DFT results

At the DD-PBE0 on HSE06 geometries level, interstitial Ta in α-Al2O3 (R-3c) (charge +1, spin 1, about S6 symmetry, nucleus: O with 4 Al at 1.87 to 2.23 Å and 1 Ta at 2.15 Å, 2.15 Å from the atom with the most spin, mean of 6 alike) shows an isotropic ¹⁷O hyperfine constant A<sub>iso</sub> of 0.87 MHz, a ¹⁷O anisotropic hfi parameter (A∥ − a)/2 of 2.49 MHz, an e²qQ/h for ¹⁷O of -1.45 MHz and a local spin population from Voronoi analysis of 0.082 electrons.

According to r2SCAN on HSE06 geometries, nitrogen substituting for oxygen neighboring aluminum substituting for hafnium in ferroelectric orthorhombic hafnia (charge +1, spin 1/2, on the O site with 3 Hf at a mean 2.10 Å, about C1 symmetry, nucleus: O with 1 N at 1.41 Å and 2 Hf at 2.15 to 2.27 Å, 1.41 Å from the atom with the most spin) (remark: the electron may be partly the host's own; in a test radical the isotropic part was over 25% off the all-electron value) has an isotropic ¹⁷O hyperfine constant A<sub>iso</sub> of -18.1 MHz and a ¹⁷O anisotropic hfi parameter (A∥ − a)/2 of -18.1 MHz.

According to r2SCAN on HSE06 geometries, Cl on O's site next to N on O's site in monoclinic ZrO2 (P21/c) (charge +1, spin 1/2, on the O site with 3 Zr at a mean 2.09 Å and the O site with 3 Zr at a mean 2.09 Å, about C1 symmetry, nucleus: O with 3 Zr at 2.10 to 2.13 Å, 2.72 Å from the atom with the most spin) (remark: this charge is never the stable one; in a test radical the isotropic part was over 25% off the all-electron value) has an isotropic ¹⁷O hyperfine constant A<sub>iso</sub> of -20.3 MHz and a ¹⁷O anisotropic hfi parameter (A∥ − a)/2 of -7.07 MHz.